Simulation summary

intermetallic FeNi (space group #187); r2SCAN meta-GGA; imaginary dielectric function ε<sub>2</sub> (interband only) at 3 eV: 17; imaginary dielectric function ε<sub>2</sub> (interband only) at 5 eV: 6.2
Y3Mg2Pt3 (space group P63/mcm); r2SCAN meta-GGA; imaginary dielectric function ε<sub>2</sub> (interband only) at 3 eV: 10; imaginary dielectric function ε<sub>2</sub> (interband only) at 5 eV: 7.3
Nb3VMo4 (space group Pmmm); r2SCAN meta-GGA; imaginary dielectric function ε<sub>2</sub> (interband only) at 0.5 eV: 72; imaginary dielectric function ε<sub>2</sub> (interband only) at 0.75 eV: 42; imaginary dielectric function ε<sub>2</sub> (interband only) at 1 eV: 32; imaginary dielectric function ε<sub>2</sub> (interband only) at 1.25 eV: 31; imaginary dielectric function ε<sub>2</sub> (interband only) at 1.5 eV: 28; imaginary dielectric function ε<sub>2</sub> (interband only) at 2 eV: 23
intermetallic Co<sub>3</sub>Ir<sub>2</sub> (space group #166); r2SCAN meta-GGA; imaginary dielectric function ε<sub>2</sub> (interband only) at 0.5 eV: 91; imaginary dielectric function ε<sub>2</sub> (interband only) at 0.75 eV: 56; imaginary dielectric function ε<sub>2</sub> (interband only) at 1 eV: 51; imaginary dielectric function ε<sub>2</sub> (interband only) at 1.25 eV: 45; imaginary dielectric function ε<sub>2</sub> (interband only) at 1.5 eV: 41; imaginary dielectric function ε<sub>2</sub> (interband only) at 2 eV: 25
yttrium silver selenide Y<sub>4</sub>AgSe<sub>3</sub> (space group #65); r2SCAN meta-GGA; imaginary dielectric function ε<sub>2</sub> (interband only) at 0.5 eV: 37; imaginary dielectric function ε<sub>2</sub> (interband only) at 0.75 eV: 27; imaginary dielectric function ε<sub>2</sub> (interband only) at 1 eV: 26; imaginary dielectric function ε<sub>2</sub> (interband only) at 1.25 eV: 17; imaginary dielectric function ε<sub>2</sub> (interband only) at 1.5 eV: 12; imaginary dielectric function ε<sub>2</sub> (interband only) at 2 eV: 10
intermetallic Mg<sub>6</sub>Ag<sub>2</sub>Al (space group #71); r2SCAN meta-GGA; imaginary dielectric function ε<sub>2</sub> (interband only) at 0.5 eV: 156; imaginary dielectric function ε<sub>2</sub> (interband only) at 0.75 eV: 96; imaginary dielectric function ε<sub>2</sub> (interband only) at 1 eV: 72; imaginary dielectric function ε<sub>2</sub> (interband only) at 1.25 eV: 51; imaginary dielectric function ε<sub>2</sub> (interband only) at 1.5 eV: 33; imaginary dielectric function ε<sub>2</sub> (interband only) at 2 eV: 16
intermetallic NbMn<sub>4</sub>Ga (space group #216); r2SCAN meta-GGA; imaginary dielectric function ε<sub>2</sub> (interband only) at 0.5 eV: 79; imaginary dielectric function ε<sub>2</sub> (interband only) at 0.75 eV: 55; imaginary dielectric function ε<sub>2</sub> (interband only) at 1 eV: 46; imaginary dielectric function ε<sub>2</sub> (interband only) at 1.25 eV: 48; imaginary dielectric function ε<sub>2</sub> (interband only) at 1.5 eV: 43; imaginary dielectric function ε<sub>2</sub> (interband only) at 2 eV: 32
La3Zn2Si3 (space group Cmcm); r2SCAN meta-GGA; imaginary dielectric function ε<sub>2</sub> (interband only) at 3 eV: 13; imaginary dielectric function ε<sub>2</sub> (interband only) at 5 eV: 9.6
Cu2ZrTe2Se (space group C2/m); r2SCAN meta-GGA; imaginary dielectric function ε<sub>2</sub> (interband only) at 0.5 eV: 4.8; imaginary dielectric function ε<sub>2</sub> (interband only) at 0.75 eV: 2.9; imaginary dielectric function ε<sub>2</sub> (interband only) at 1 eV: 4.2; imaginary dielectric function ε<sub>2</sub> (interband only) at 1.25 eV: 5.7; imaginary dielectric function ε<sub>2</sub> (interband only) at 1.5 eV: 5.2; imaginary dielectric function ε<sub>2</sub> (interband only) at 2 eV: 7.8
gold arsenide Au<sub>7</sub>As (space group #225); r2SCAN meta-GGA; imaginary dielectric function ε<sub>2</sub> (interband only) at 3 eV: 9.1; imaginary dielectric function ε<sub>2</sub> (interband only) at 5 eV: 5.3
strontium nickel phosphide SrNi<sub>4</sub>P<sub>3</sub> (space group #123); r2SCAN meta-GGA; imaginary dielectric function ε<sub>2</sub> (interband only) at 0.5 eV: 76; imaginary dielectric function ε<sub>2</sub> (interband only) at 0.75 eV: 38; imaginary dielectric function ε<sub>2</sub> (interband only) at 1 eV: 25; imaginary dielectric function ε<sub>2</sub> (interband only) at 1.25 eV: 16; imaginary dielectric function ε<sub>2</sub> (interband only) at 1.5 eV: 18; imaginary dielectric function ε<sub>2</sub> (interband only) at 2 eV: 9.9
intermetallic NbGa<sub>2</sub> (space group #141); r2SCAN meta-GGA; imaginary dielectric function ε<sub>2</sub> (interband only) at 0.5 eV: 21; imaginary dielectric function ε<sub>2</sub> (interband only) at 0.75 eV: 26; imaginary dielectric function ε<sub>2</sub> (interband only) at 1 eV: 36; imaginary dielectric function ε<sub>2</sub> (interband only) at 1.25 eV: 44; imaginary dielectric function ε<sub>2</sub> (interband only) at 1.5 eV: 38; imaginary dielectric function ε<sub>2</sub> (interband only) at 2 eV: 21
RbRhAs (space group P4/nmm); r²SCAN+rVV10; imaginary dielectric function ε<sub>2</sub> (interband only) at 3 eV: 6.1; imaginary dielectric function ε<sub>2</sub> (interband only) at 5 eV: 3.0
intermetallic IrAgGa<sub>4</sub> (space group #65); r2SCAN meta-GGA; imaginary dielectric function ε<sub>2</sub> (interband only) at 0.5 eV: 24; imaginary dielectric function ε<sub>2</sub> (interband only) at 0.75 eV: 22; imaginary dielectric function ε<sub>2</sub> (interband only) at 1 eV: 26; imaginary dielectric function ε<sub>2</sub> (interband only) at 1.25 eV: 24; imaginary dielectric function ε<sub>2</sub> (interband only) at 1.5 eV: 21; imaginary dielectric function ε<sub>2</sub> (interband only) at 2 eV: 18
ruthenium aluminum phosphide Ru<sub>4</sub>Al<sub>3</sub>P (space group #47); r2SCAN meta-GGA; imaginary dielectric function ε<sub>2</sub> (interband only) at 0.5 eV: 30; imaginary dielectric function ε<sub>2</sub> (interband only) at 0.75 eV: 15; imaginary dielectric function ε<sub>2</sub> (interband only) at 1 eV: 7.5; imaginary dielectric function ε<sub>2</sub> (interband only) at 1.25 eV: 4.3; imaginary dielectric function ε<sub>2</sub> (interband only) at 1.5 eV: 4.0; imaginary dielectric function ε<sub>2</sub> (interband only) at 2 eV: 7.3
Ti2Pt9Au (space group P4/mmm); r2SCAN meta-GGA; imaginary dielectric function ε<sub>2</sub> (interband only) at 0.5 eV: 47; imaginary dielectric function ε<sub>2</sub> (interband only) at 0.75 eV: 39; imaginary dielectric function ε<sub>2</sub> (interband only) at 1 eV: 55; imaginary dielectric function ε<sub>2</sub> (interband only) at 1.25 eV: 51; imaginary dielectric function ε<sub>2</sub> (interband only) at 1.5 eV: 43; imaginary dielectric function ε<sub>2</sub> (interband only) at 2 eV: 36